Computed values

LiCdAs (P6₃mc)
functional: DFT (PBEsol)
remark: without LO-TO splitting
highest phonon wavenumber at q = 0 (without LO–TO splitting): 274 cm⁻¹

CsRbLi₄AsP (Pmm2)
functional: WC
remark: doubtful: it includes the strain energy of another functional's geometry
excess enthalpy over a mechanical mixture of Pmm2 CsRbLi₄As₂ and Pmm2 CsRbLi₄P₂: 1.925 meV/atom